GaN(10-10) (clean surface), surface Ga atom (bonded to 3 N, and to C of the adsorbate; 0.1 Å below the adsorbate-free surface's top heavy atom) beside intact adsorbed hexafluoroacetylacetone (enol), coverage 1.01 per nm² by r2SCAN on r2SCAN+rVV10 geometries (remark: at best metastable, as a reacted form is lower) => Bader effective charge of gallium in the ground state 1.54 e, Bader atomic charge q(Ga) in the core-hole final state, hole charge counted 1.80 e
θ-Al2O3 (C2/m), N on O's site, on the O site with 4 Al neighbours at a mean 1.93 Å, net spin 1 μB at charge 0 and 0 μB at charge -1, in a metastable form at charge 0 by HISS (remark: this method missed its lab check) => transition level ε(0/−1) measured from the VBM 2.63 eV, transition level ε(0/−1) measured down from the CBM 5.20 eV
CdTe:I (F-43m, N_I = 9.0×10²⁰ cm⁻³, 6.25% of Te sites), periodic array of neutral dopants, at the undoped r2SCAN+rVV10 lattice, no spin-orbit coupling by HSE06 on r2SCAN geometries (remark: not checked against measurements) => Fermi energy referenced to the CBM (RBA, dopant-free host, same electron density) 1.191 eV, DOS(EF) of the pristine host under equivalent rigid-band electron doping 4.8e+21 per eV per cm³
surface-bound Al(C2H5)2Cl on aluminum-terminated RuAl(100) by detailed balance with unit sticking on r2SCAN+rVV10//rev-vdW-DF2 (remark: the same calculation in rev-vdW-DF2 missed its lab check on binding energies) => log10 k_des(300 °C) in s⁻¹ 0.5
product complex of the gas-phase protolysis Rh(CH2CHCHCH2)Cp + HI → Rh(CH2CHCHCH2)I + CpH, singlet by PW6B95-D3(BJ)//ωB97X-D3(BJ) (remark: not checked against measurements) => enthalpy change from the free reactants at 298 K -44.7 kJ mol⁻¹
reaction Ir(EtCp)(chd)* + O* → Ir(chd)* + cyclo[C(CH2CH3)(O)CHCHCHCH]* on Ir(100), chd: 1,3-cyclohexadiene by harmonic transition-state theory on optB88-vdW//rev-vdW-DF2 (remark: the same calculation in rev-vdW-DF2 missed its lab check on barriers; DFT didn't follow the whole path) => log10 of the backward rate constant in site⁻¹ s⁻¹ at 300 °C and unit coverages -19.0
amorphous Ga2O3, O atom (bonded to 3 Ga at 1.83 to 2.16 Å), defect-free, quenched sample 5 by DFT (r2SCAN) (remark: such values missed their lab check; a learned potential made the glass) => ¹⁷O quadrupolar coupling constant C_Q 6.08 MHz, electric field gradient asymmetry parameter 0.21
HZO (Pc), Sr_Hf–H_i complex, polar orthorhombic phase, Hf and Zr in alternate (001) planes, charge 0, spin 1/2, about C1 symmetry, nucleus: Hf with 7 O at 2.03 to 2.25 Å, 2.09 Å from the atom with the most spin by PBEsol on HSE06 geometries (remark: this charge is never the stable one; the isotropic part lacks core polarization) => isotropic component of the ¹⁷⁷Hf hyperfine tensor -18.3 MHz, ¹⁷⁷Hf anisotropic hyperfine parameter b (A∥ = a + 2b) -0.76 MHz
the reaction SiH3CH3* → SiH2CH3* + H* on Co/Si-terminated CoSi(100) precovered with 8.5 Cl per nm², 1.17 nm² cell by RPBE//rev-vdW-DF2 (remark: the surface itself rearranges) => TS energy vs. gas-phase reactant 2.02 eV
clean Ru(0001) surface, band of the Ru-W stretch of W bonded to four F and three Ru (mixed with the Ru-F stretch of F bonded to Ru and W; one mode per cell) at the reacting site after the step WF5* → WF4* + F* (earlier: WF6 dissociates at its bond to F), 1.0 nm² cell by DFT (PBEsol) (remark: the product may have lower forms) => ⟨d⟩ of the stretching bonds 2.317 angstrom
C dangling bond (backed by three Si, a C adatom over a second-layer C) with added OH near the interface of SiO2 on the polar faces of 4H-SiC, 0.4 Å into the amorphous SiO2 from interface 1, the Si face, (0001), of 4H-SiC against SiO2 by hybrid DFT (HSE06) (remark: one site in one model; a metastable level; a lower structure may be missing; the defect moves or rebonds away from this site; its depth differs with its charge; this method missed its lab check) => position of the +2/+1 charge transition level relative to the valence-band maximum of 4H-SiC 0.94 eV, position of the +1/0 charge transition level relative to the valence-band maximum of 4H-SiC 0.63 eV
reaction Sc(N(CH3)2)3(g) + SiH2Cl2(g) → ScSi(s) + 3 CH3NCH2(g) + 3/2 H2(g) + 2 HCl(g) by CCSD(T) with measured sublimation enthalpies and rev-vdW-DF2's formation energy of the solid => ΔrH(298 K) 3.77 eV
amorphous 2:1:1 indium-gallium-zinc oxide, In atom (bonded to 6 O; 3.98 Å from the defect) at interstitial H (charge -1; as a hydroxyl; nearest metals Zn at 2.4 Å, Zn at 2.4 Å, Ga at 2.8 Å, In at 2.9 Å and Ga at 3.0 Å) by DFT (r2SCAN) (remark: such values missed their lab check, which had only other elements; a learned potential made the glass; it may ionize in a larger cell; metals trap two of the electrons, and in HSE06 such forms are almost never as stable as charge +1) => ¹¹⁵In quadrupolar coupling constant C_Q 237 MHz, electric field gradient asymmetry parameter 0.30
polar orthorhombic HfO2 (space group 29) with a cation-site Sn fraction of 6.25%, (001) film at 0% biaxial strain, one quasi-random Hf30Sn2O64 cell by r2SCAN+rVV10 => average volume per cation 33.12 Å3, mean anion polar displacement (fluorite reference) 0.281 angstrom, σ∥ (mean in-plane stress, tensile positive) 0.0 GPa
reaction CO* → C* + O* on Al/Cu-terminated η2-CuAl(001) (axes b < c < a) by harmonic transition-state theory on RPBE//rev-vdW-DF2 (remark: the surface itself rearranges) => base-10 logarithm of the forward reaction rate constant in s⁻¹ at 200 °C -2.0, base-10 logarithm of the forward reaction rate constant in s⁻¹ at 300 °C 0.3, base-10 logarithm of the forward reaction rate constant in s⁻¹ at 400 °C 1.9, log10 of the backward rate constant in site⁻¹ s⁻¹ at 300 °C and unit coverages -3.4, log10 of the reactive sticking coefficient at 300 °C -11.4
C adatom on the mixed Ni/Si-terminated NiSi(010) surface, axes b < a < c, 1.7 C atoms/nm², most stable site by rev-vdW-DF2 => height h of C above the top atoms of the bare surface 0.50 angstrom, shortest C–Si distance 1.81 angstrom, shortest C–Ni distance 1.95 angstrom, Bader charge of the carbon atom -1.77 e
hydrolysis of SiH3–GeH3 (a cluster mimicking SiGe) at the Si–Ge bond promoted by NH3(aq), 3 further explicit waters, etchant at 1 mol/L, direct path with no adduct by PBE0-D3(BJ)/SMD//B3LYP-D4 (remark: this method missed its lab check; the change with temperature is unreliable; ωB97M-V's barriers for Ge and SiGe are far above those from measured etch rates) => log10 of the Eyring rate constant per bond (s⁻¹) at 80 °C and 1 M etchant 2.0
trigonal diniobium nitride (P-31m), point defect Pt_N, the lowest of the inequivalent sites by PBEsol on r2SCAN geometries (remark: not checked against measurements) => dissolution energy of Pt with bulk Pt and N2 as reference states 7.18 eV
α-quartz germania (P3121), N_O–N_O complex, charge 0, atom: Ge with 3 O at 1.75 to 1.77 Å and 1 N at 1.85 Å, 1.9 Å from the defect by HSE06 ΔSCF on r2SCAN geometries (remark: such values missed their lab check) => Ge 2p XPS chemical shift relative to the defect-free host 0.00 eV
amorphous 2:2:1 indium-gallium-zinc oxide, O atom (bonded to 2 In and 1 Ga; 3.92 Å from the defect) at interstitial H (charge -1; as a hydroxyl; nearest metals In at 2.6 Å, Ga at 2.7 Å, In at 2.8 Å, Ga at 2.8 Å and In at 2.8 Å) by LAK on r2SCAN geometries (remark: such values missed their lab check; a learned potential made the glass; metals trap two of the electrons, and in HSE06 such forms are almost never as stable as charge +1; includes a lasting rearrangement of the glass) => ¹⁷O quadrupolar coupling constant C_Q 4.74 MHz
reaction CH4* → CH3* + H* on Si-terminated Mo3Si(110) precovered with 7.4 CH3 per nm², 1.35 nm² cell by RPBE//rev-vdW-DF2 (remark: the layer has a lower arrangement that the search missed; the barrier may be too high, as the path starts above the reactants' lowest state; the layer rearranges into a higher form than its reference, and a lower one may exist) => activation energy from the adsorbed reactant 2.06 eV, TS energy vs. gas-phase reactant 2.11 eV, transition-state energy relative to that on the clean surface, both referenced to the gas phase 0.72 eV
zinc-blende cadmium telluride, F_Te–V_Cd complex, charge +1, atom: F with 2 Cd at 2.20 Å, part of the defect by HSE06 ΔSCF on r2SCAN geometries (remark: such values missed their lab check, which had only other elements) => F 1s core-level binding energy shift relative to substitutional F on the Te site in charge state +1 -0.10 eV
gaseous W(OMe), name: methoxotungsten by G0W0@ωB97X-D3(BJ)//ωB97X-D3(BJ) (remark: not checked against measurements; a ground state's spin is unsure) => BE of occupied level 1 (levels counted from the highest, degeneracies grouped) 6.6 eV, BE of occupied level 2 (levels counted from the highest, degeneracies grouped) 7.9 eV, BE of occupied level 3 (levels counted from the highest, degeneracies grouped) 8.1 eV, BE of occupied level 4 (levels counted from the highest, degeneracies grouped) 8.1 eV, BE of occupied level 5 (levels counted from the highest, degeneracies grouped) 12.0 eV, BE of occupied level 6 (levels counted from the highest, degeneracies grouped) 12.4 eV
O diffusion along the coincidence interface of Rh(111) with N-terminated TiN(111), matched at 16:13 surface cells, rotated by 13.9°, TiN strained by -0.4% and -0.4% by RPBE (remark: the same calculation in r2SCAN missed its lab check; an idealized interface; metastable, as the host can rebuild around the defect) => segregation energy, E_seg, with respect to the most stable bulk site in Rh (negative for attraction) -1.31 eV
amorphous In-Ga-Zn oxide (In:Ga:Zn = 2:1:2), O atom (bonded to 2 In, 1 Ga and 1 Zn; 3.75 Å from the defect) at interstitial H (charge +1; as a hydroxyl; nearest metals Zn at 2.5 Å, In at 2.7 Å, Zn at 2.7 Å, In at 2.8 Å and In at 3.5 Å) by LAK on r2SCAN geometries (remark: such values missed their lab check; a learned potential made the glass; includes a lasting rearrangement of the glass) => ¹⁷O quadrupolar coupling constant C_Q 1.60 MHz
amorphous indium zinc oxide with an atomic In:Zn ratio of 2:1, O atom (bonded to 4 In at 2.05 to 2.45 Å), defect-free, quenched sample 3 by DFT (r2SCAN) (remark: such values missed their lab check; a learned potential made the glass) => ¹⁷O quadrupolar coupling constant C_Q -2.60 MHz, electric field gradient asymmetry parameter 0.83
polar orthorhombic (space group No. 29) Hf0.5Zr0.5O2 co-substituted with Al (3.12% of cation sites) and Gd (3.12% of cation sites) plus compensating O-site vacancies (1.56% of O sites), stress-free, one quasi-random Hf15Zr15AlGdO63 cell by r2SCAN+rVV10 => ECN(Al) 4.9, mean interatomic distance from Al to its bonded neighbors 1.882 angstrom, ECN(Hf) 6.7, mean interatomic distance from Hf to its bonded neighbors 2.127 angstrom, ECN(Zr) 6.5, mean interatomic distance from Zr to its bonded neighbors 2.140 angstrom
α-Ga2O3 (R-3c) with a 6.25% Ge fraction on the Ga sublattice (2.6×10²¹ cm⁻³), periodic array of neutral dopants, at the undoped r2SCAN lattice, no spin-orbit coupling by TASK on r2SCAN geometries (remark: not checked against measurements) => EF − E_CBM 1.637 eV
(2×1)-reconstructed Ge(100) surface with each dimer capped by one SH and one H and all SH on the same side of the row, band of the bend of SH bonded to Ge (3 modes per cell) at the reacting site before the step S-H* + Hf(NMe2)4 → S-Hf(NMe2)3* + HNMe2, 1.3 nm² cell by DFT (PBEsol) (remark: not checked against measurements) => infrared intensity per cell for polarization perpendicular to the surface 3.5 km/mol
H2F3⁻-induced splitting of the Si–N bond of the water-solvated silicon nitride cluster Si(NH2)(OH)2-N(SiH3)2, 3 further explicit waters, etchant at 1 mol/L, associative path by ωB97M-V/SMD//B3LYP-D4 (remark: this method missed its lab check) => Gibbs free energy of the reactant complex relative to the separated reactants at 25 °C 0.3 kJ mol⁻¹, G_rel of the 1st TS (forming Si–F bond, 25 °C, zero at separated reactants) 16.0 kJ mol⁻¹, relative free energy ΔG of the adduct IM1 at 25 °C (separated reactants taken as zero) -29.0 kJ mol⁻¹, Gibbs free energy ΔG at 25 °C of the second transition state, in which the Si–F bond forms and hydrogen is transferred, referenced to infinitely separated reactants -2.3 kJ mol⁻¹, relative free energy at 25 °C of the adduct formed as the second intermediate, with the sum of the isolated reactants set to zero -26.9 kJ mol⁻¹, ΔG(separated reactants → TS3) at 25 °C with 2 H transfers in TS3 0.7 kJ mol⁻¹
(10-10) face of α-quartz SiO2 carrying 7.6 vicinal silanol groups per nm², etch step (*O)2SiF2 + HCl(g) → (*O)SiClF2 + *OH (HCl breaking the Si-O back bond; once the site has reacted with 1 HF), 1.31 nm² cell by HSE06-D3(BJ)//r2SCAN+rVV10 with a ωB97M-V cluster correction (remark: r2SCAN+rVV10 missed its lab check on barriers) => reaction barrier measured from the adsorbed initial state 1.59 eV, transition-state energy relative to the separated reactants 1.22 eV, reverse barrier 0.85 eV
rock salt ZnO with Ce on 4.17% of the cation sites and compensating vacancies on 4.17% of the cation sites, stress-free, one quasi-random Zn44Ce2O48 cell by r2SCAN+rVV10 (remark: not checked against measurements) => unit-cell parameter a 4.282 angstrom